First-principles data

PBE run on Ag4NaSb2 [R-3m, #166] finished: ΔHf = -0.1 eV atom⁻¹